Calculated properties

- an isolated pair of neutral Ge and W atoms, lowest electronic state found, relative to the separate atoms: scalar-relativistic r2SCAN (remark: not checked against measurements) V(r = 0.35 Å) 8196.0 eV, V(r = 0.4 Å) 5552.0 eV, V(r = 0.45 Å) 3897.0 eV, V(r = 0.5 Å) 2802.0 eV, V(r = 0.6 Å) 1479.6 eV, V(r = 0.7 Å) 808.7 eV
- Si + K system (two neutral atoms in free space), lowest electronic state found, relative to the separated-atom limit: scalar-relativistic LDA (remark: not checked against measurements) V(r = 0.15 Å) 9523.8 eV, V(r = 0.2 Å) 5472.6 eV, V(r = 0.25 Å) 3442.8 eV, V(r = 0.3 Å) 2345.1 eV, V(r = 0.35 Å) 1695.8 eV, V(r = 0.4 Å) 1212.2 eV
- an isolated pair of neutral Na and Ge atoms, lowest electronic state found, relative to the separate atoms: scalar-relativistic CCSD(T) (remark: not checked against measurements) V(r = 0.15 Å) 11673.2 eV, V(r = 0.2 Å) 6739.4 eV, V(r = 0.25 Å) 4297.8 eV, V(r = 0.3 Å) 2816.0 eV, V(r = 0.35 Å) 1908.8 eV, V(r = 0.4 Å) 1334.9 eV
- an isolated pair of neutral Be and Tl atoms, lowest electronic state found, relative to the separate atoms: scalar-relativistic r2SCAN (remark: not checked against measurements; lacks spin-orbit coupling, which matters here) V(r = 1.3 Å) 14.47 eV, V(r = 1.4 Å) 9.631 eV, V(r = 1.5 Å) 6.334 eV, V(r = 1.6 Å) 4.086 eV, V(r = 1.8 Å) 1.561 eV, V(r = 2 Å) 0.207 eV
- Cl + Kr system (two neutral atoms in free space), lowest electronic state found, relative to the separated-atom limit: scalar-relativistic ωB97M-V (remark: not checked against measurements) V(r = 1.1 Å) 83.81 eV, V(r = 1.2 Å) 55.85 eV, V(r = 1.3 Å) 37.69 eV, V(r = 1.4 Å) 26.04 eV, V(r = 1.5 Å) 18.72 eV, V(r = 1.6 Å) 13.14 eV
- B + Zn system (two neutral atoms in free space), lowest electronic state found, relative to the separated-atom limit: scalar-relativistic ωB97M-V (remark: not checked against measurements) V(r = 0.35 Å) 852.9 eV, V(r = 0.4 Å) 616.8 eV, V(r = 0.45 Å) 452.7 eV, V(r = 0.5 Å) 332.9 eV, V(r = 0.6 Å) 180.8 eV, V(r = 0.7 Å) 103.0 eV
- an isolated pair of neutral Sr and Tl atoms, lowest electronic state found, relative to the separate atoms: scalar-relativistic LDA (remark: not checked against measurements; lacks spin-orbit coupling, which matters here) V(r = 1.8 Å) 12.82 eV, V(r = 2 Å) 6.124 eV, V(r = 2.2 Å) 2.686 eV, V(r = 2.4 Å) 0.928 eV, V(r = 2.6 Å) 0.085 eV, V(r = 2.8 Å) -0.442 eV
- P + Sb system (two neutral atoms in free space), lowest electronic state found, relative to the separated-atom limit: scalar-relativistic Hartree-Fock (remark: not checked against measurements) V(r = 1.3 Å) 40.36 eV, V(r = 1.4 Å) 26.86 eV, V(r = 1.5 Å) 17.26 eV, V(r = 1.6 Å) 10.55 eV, V(r = 1.8 Å) 3.038 eV, V(r = 2 Å) 0.171 eV
- Sr + Ba system (two neutral atoms in free space), lowest electronic state found, relative to the separated-atom limit: scalar-relativistic Hartree-Fock (remark: not checked against measurements) V(r = 1.4 Å) 74.40 eV, V(r = 1.5 Å) 54.50 eV, V(r = 1.6 Å) 40.43 eV, V(r = 1.8 Å) 22.74 eV, V(r = 2 Å) 13.05 eV, V(r = 2.2 Å) 7.698 eV
- Al + Ni system (two neutral atoms in free space), lowest electronic state found, relative to the separated-atom limit: scalar-relativistic CCSD(T) (remark: not checked against measurements) V(r = 2 Å) -1.839 eV
- Cl + Se system (two neutral atoms in free space), lowest electronic state found, relative to the separated-atom limit: scalar-relativistic LDA (remark: not checked against measurements) V(r = 1.8 Å) -2.368 eV, V(r = 2 Å) -3.719 eV
- Al + Ti system (two neutral atoms in free space), lowest electronic state found, relative to the separated-atom limit: scalar-relativistic PBE0 (remark: not checked against measurements) V(r = 1 Å) 70.41 eV, V(r = 1.1 Å) 45.45 eV, V(r = 1.2 Å) 29.15 eV, V(r = 1.3 Å) 19.04 eV, V(r = 1.4 Å) 12.61 eV, V(r = 1.5 Å) 8.429 eV
- He + Pd system (two neutral atoms in free space), lowest electronic state found, relative to the separated-atom limit: scalar-relativistic CCSD(T) (remark: not checked against measurements) V(r = 1.3 Å) 2.781 eV, V(r = 1.4 Å) 1.548 eV, V(r = 1.5 Å) 0.844 eV, V(r = 1.6 Å) 0.454 eV, V(r = 1.8 Å) 0.135 eV, V(r = 2 Å) 0.052 eV
- Fe + Ru system (two neutral atoms in free space), lowest electronic state found, relative to the separated-atom limit: scalar-relativistic PBE0 (remark: not checked against measurements) V(r = 0.25 Å) 11567.3 eV, V(r = 0.3 Å) 7441.0 eV, V(r = 0.35 Å) 4988.4 eV, V(r = 0.4 Å) 3471.1 eV, V(r = 0.45 Å) 2476.0 eV, V(r = 0.5 Å) 1813.9 eV
- Sc + Ga system (two neutral atoms in free space), lowest electronic state found, relative to the separated-atom limit: scalar-relativistic LDA (remark: not checked against measurements) V(r = 1.1 Å) 60.55 eV, V(r = 1.2 Å) 38.78 eV, V(r = 1.3 Å) 24.86 eV, V(r = 1.4 Å) 15.94 eV, V(r = 1.5 Å) 10.14 eV, V(r = 1.6 Å) 6.325 eV
- Cr + Ir system (two neutral atoms in free space), lowest electronic state found, relative to the separated-atom limit: scalar-relativistic r2SCAN (remark: not checked against measurements) V(r = 0.7 Å) 701.3 eV, V(r = 0.8 Å) 395.3 eV, V(r = 0.9 Å) 229.3 eV
- Mg + Ru system (two neutral atoms in free space), lowest electronic state found, relative to the separated-atom limit: scalar-relativistic CCSD(T) (remark: not checked against measurements) V(r = 0.25 Å) 5979.8 eV, V(r = 0.3 Å) 3901.4 eV, V(r = 0.35 Å) 2691.7 eV, V(r = 0.4 Å) 1936.8 eV, V(r = 0.45 Å) 1409.5 eV, V(r = 0.5 Å) 1026.3 eV
- K + Rh system (two neutral atoms in free space), lowest electronic state found, relative to the separated-atom limit: scalar-relativistic r2SCAN (remark: not checked against measurements) V(r = 2 Å) -0.181 eV, V(r = 2.2 Å) -0.682 eV
- an isolated pair of neutral He and N atoms, lowest electronic state found, relative to the separate atoms: scalar-relativistic Hartree-Fock (remark: not checked against measurements) V(r = 0.25 Å) 266.4 eV, V(r = 0.3 Å) 178.4 eV, V(r = 0.35 Å) 122.0 eV, V(r = 0.4 Å) 84.77 eV, V(r = 0.45 Å) 59.77 eV, V(r = 0.5 Å) 42.77 eV
- Ar + Zn system (two neutral atoms in free space), lowest electronic state found, relative to the separated-atom limit: scalar-relativistic LDA (remark: not checked against measurements) V(r = 1.8 Å) 3.539 eV, V(r = 2 Å) 1.815 eV, V(r = 2.2 Å) 0.938 eV, V(r = 2.4 Å) 0.466 eV, V(r = 2.6 Å) 0.208 eV, V(r = 2.8 Å) 0.070 eV
- Mg + P system (two neutral atoms in free space), lowest electronic state found, relative to the separated-atom limit: scalar-relativistic LDA (remark: not checked against measurements) V(r = 0.125 Å) 9264.5 eV, V(r = 0.15 Å) 6826.0 eV, V(r = 0.2 Å) 4015.6 eV, V(r = 0.25 Å) 2524.5 eV, V(r = 0.3 Å) 1679.3 eV, V(r = 0.35 Å) 1177.7 eV
- Pd + Ag system (two neutral atoms in free space), lowest electronic state found, relative to the separated-atom limit: scalar-relativistic Hartree-Fock (remark: not checked against measurements) V(r = 1.4 Å) 43.56 eV, V(r = 1.5 Å) 28.92 eV, V(r = 1.6 Å) 18.86 eV, V(r = 1.8 Å) 7.854 eV, V(r = 2 Å) 2.996 eV, V(r = 2.2 Å) 0.849 eV
- Mg + Kr system (two neutral atoms in free space), lowest electronic state found, relative to the separated-atom limit: scalar-relativistic r2SCAN (remark: not checked against measurements) V(r = 0.2 Å) 8259.5 eV, V(r = 0.25 Å) 5179.7 eV, V(r = 0.3 Å) 3388.3 eV, V(r = 0.35 Å) 2306.0 eV, V(r = 0.4 Å) 1633.5 eV, V(r = 0.45 Å) 1200.4 eV
- an isolated pair of neutral P and I atoms, lowest electronic state found, relative to the separate atoms: scalar-relativistic ωB97M-V (remark: not checked against measurements) V(r = 0.6 Å) 874.7 eV, V(r = 0.7 Å) 530.0 eV, V(r = 0.8 Å) 329.3 eV, V(r = 0.9 Å) 214.0 eV, V(r = 1 Å) 144.3 eV, V(r = 1.1 Å) 99.19 eV
- In + Tl system (two neutral atoms in free space), lowest electronic state found, relative to the separated-atom limit: scalar-relativistic r2SCAN (remark: not checked against measurements) V(r = 0.9 Å) 527.7 eV, V(r = 1 Å) 337.1 eV, V(r = 1.1 Å) 220.3 eV
- Fe + Co system (two neutral atoms in free space), lowest electronic state found, relative to the separated-atom limit: scalar-relativistic LDA (remark: not checked against measurements) V(r = 0.25 Å) 7570.8 eV, V(r = 0.3 Å) 4876.1 eV, V(r = 0.35 Å) 3313.2 eV, V(r = 0.4 Å) 2347.6 eV, V(r = 0.45 Å) 1619.4 eV, V(r = 0.5 Å) 1123.7 eV
- H + P system (two neutral atoms in free space), lowest electronic state found, relative to the separated-atom limit: scalar-relativistic r2SCAN (remark: not checked against measurements) V(r = 1.2 Å) -2.514 eV
- Li + Hf system (two neutral atoms in free space), lowest electronic state found, relative to the separated-atom limit: scalar-relativistic MP2 (remark: not checked against measurements; lacks spin-orbit coupling, which matters here) V(r = 0.7 Å) 120.1 eV, V(r = 0.8 Å) 75.60 eV, V(r = 0.9 Å) 48.44 eV, V(r = 1 Å) 31.23 eV, V(r = 1.1 Å) 20.33 eV, V(r = 1.2 Å) 13.51 eV
- Cl + Ir system (two neutral atoms in free space), lowest electronic state found, relative to the separated-atom limit: scalar-relativistic LDA (remark: not checked against measurements; lacks spin-orbit coupling, which matters here) V(r = 1.6 Å) 1.218 eV, V(r = 1.8 Å) -3.411 eV, V(r = 2 Å) -4.608 eV
- Be + Ir system (two neutral atoms in free space), lowest electronic state found, relative to the separated-atom limit: scalar-relativistic ωB97M-V (remark: not checked against measurements) V(r = 0.45 Å) 671.1 eV, V(r = 0.5 Å) 489.0 eV, V(r = 0.6 Å) 274.0 eV
- Li + Ba system (two neutral atoms in free space), lowest electronic state found, relative to the separated-atom limit: scalar-relativistic LDA (remark: not checked against measurements) V(r = 0.8 Å) 96.89 eV, V(r = 0.9 Å) 65.62 eV, V(r = 1 Å) 45.84 eV, V(r = 1.1 Å) 32.46 eV, V(r = 1.2 Å) 23.01 eV, V(r = 1.3 Å) 16.25 eV
- Mg + Ar system (two neutral atoms in free space), lowest electronic state found, relative to the separated-atom limit: scalar-relativistic Hartree-Fock (remark: not checked against measurements) V(r = 0.9 Å) 96.16 eV, V(r = 1 Å) 69.26 eV, V(r = 1.1 Å) 49.80 eV, V(r = 1.2 Å) 35.14 eV, V(r = 1.3 Å) 24.43 eV, V(r = 1.4 Å) 16.92 eV